Simulation summary

## monoclinic magnesium bismuth antimonide (Mg$_6$Bi$_3$Sb) (Cm)
DFT-PBE results
mean atomic volume: 28.0 A^3/atom